Calculated properties

| Formula | Symmetry | Case | Functional | Remark | Diffusion activation energy at constant vacancy concentration [eV] |
|---|---|---|---|---|---|
| Ru2Al3 | I4/mmm | manganese diffusion by exchange with a vacancy, substituting for Al, as a complex with a vacant Al site | optB86b-vdW on r2SCAN geometries | the same calculation in r2SCAN missed its lab check; an upper bound | 0.80 |
| tantalum nitride | P-62m | indium diffusion by exchange with a vacancy, substituting for Ta, as a complex with a vacant Ta site | PBEsol on r2SCAN geometries | the same calculation in r2SCAN missed its lab check; may not be converged with the cell's size | 4.88 |
| tungsten carbide | P-6m2 | hafnium diffusion by exchange with a vacancy, substituting for W, as a complex with a vacant W site | RPBE on r2SCAN geometries | the same calculation in r2SCAN missed its lab check; may not be converged with the cell's size | 3.21 |
| molybdenum mononitride | Pnma | osmium diffusion by exchange with a vacancy, Mo-site substitution plus Mo vacancy, b < c < a cell convention | r2SCAN | this method missed its lab check; the perfect host can distort, which makes this less sure | 2.49 |